Calculated properties

DFT-PBEsol run on trigonal NaLiZnSe2 (space group P3m1) (remark: doubtful) finished: static relative permittivity = 10.7
DFT-PBEsol run on thortveitite-type indium pyrosilicate, -2.4% uniaxial strain parallel to [010] finished: static relative permittivity = 9.5
r2SCAN+D3(BJ) run on rhombohedral Sr4SSe3 (space group R-3m) finished: static relative permittivity = 10.2
DFT-PBEsol run on trigonal Al4PAs3 (space group P3m1) finished: static relative permittivity = 11.3
DFT-r2SCAN run on tetragonal Cs2SiCl5I (space group I4mm) finished: static relative permittivity = 6.0
DFT-PBEsol run on tetragonal SnGe3S8 (space group P-4) finished: static relative permittivity = 9.5
DFT-PBEsol run on Sr4As2ClBr (space group P2/m), +1% biaxial strain in the (100) plane (remark: doubtful) finished: static relative permittivity = 15.1
DFT-PBEsol run on monoclinic NaLiCdO2 (space group C2/m) (remark: doubtful) finished: static relative permittivity = 11.6
DFT-r2SCAN run on orthorhombic Cs2SICl3Br2 (space group Fmm2) finished: static relative permittivity = 9.3
DFT-r2SCAN run on rhombohedral PbBi2SnO6 (space group R3) finished: static relative permittivity = 42.8
DFT-PBEsol run on Be2CuGaSe4 (space group I-42m) finished: static relative permittivity = 10.1
DFT-PBEsol run on LiHg2BSe4 (space group I-4) (remark: doubtful) finished: static relative permittivity = 17.0
DFT-PBEsol run on xenotime-type lutetium orthophosphate, 6 GPa finished: static relative permittivity = 8.6
DFT-PBEsol run on Ruddlesden-Popper Ba2ZrO4 (space group I4/mmm), under biaxial strain of -4.5% in the (001) plane finished: static relative permittivity = 38.5
DFT-r2SCAN run on tetragonal sodium zinc arsenate (space group I-4) finished: static relative permittivity = 6.7
DFT-PBEsol run on orthorhombic NaCuSe (space group Cmcm), 8 GPa finished: static relative permittivity = 12.0
DFT-PBEsol run on wurtzite GaP (space group P63mc), +1.5% biaxial strain in the (10-10) plane (remark: doubtful) finished: static relative permittivity = 12.6; vs measured: unstrained GaP (cubic, F-43m): static permittivity 11.1
DFT-r2SCAN run on rhombohedral NaScAg2Cl6 (space group R3) finished: static relative permittivity = 9.1
DFT-PBEsol run on tetragonal BaTiN2 (space group I-42d), 20 GPa finished: static relative permittivity = 17.5
PBEsol+D3(BJ) run on monoclinic Ag2CuGaF6 (space group C2/m) (remark: doubtful) finished: static relative permittivity = 8.2
DFT-PBEsol run on CaGaAlS4 (space group P4/nbm) finished: static relative permittivity = 10.8
DFT-PBEsol run on RaSrSTe (space group R3m) finished: static relative permittivity = 13.3
r2SCAN+D3(BJ) run on pyrite-type SiN2, +1.5% uniaxial strain parallel to [110] finished: static relative permittivity = 10.7
DFT-r2SCAN run on InGaP2 (space group Cmmm) finished: static relative permittivity = 11.3